Calculated properties

crystal	symmetry	method	net magnetization [Bohr magnetons per atom]
BaIn2ZrSe6	#14	r2SCAN meta-GGA	0.0